Within r2SCAN+rVV10, P63/mmc C(0001) on Pm-3m SrZrO3(100) is found to have a minimum interfacial distance of 3.10 Å and an interfacial dipole shift of -0.57 eV.
Fm-3m NdTe(100) on Cmc21 Si2N2O(110) was studied in r2SCAN+rVV10, where its minimum interfacial distance equals 2.27 Å and its interfacial dipole shift equals -1.52 eV.